Simulation summary

When an O atom (bonded to 2 In and 1 Ga; to 2 In and 2 Ga without the defect; 3.28 Å from the defect) at an O vacancy holding one H (charge +1; as H on metal; the missing O was bonded to 1 Ga and 3 Zn; nearest metals Zn at 1.8 Å, Zn at 1.9 Å, Zn at 2.6 Å, Ga at 3.0 Å and In at 3.4 Å) in InGaZnO₄ (amorphous) is calculated with LAK on r2SCAN geometries (remark: such values missed their lab check; a learned potential made the glass), the ¹⁷O quadrupole coupling C_Q (eQV_zz/h) is 4.06 MHz.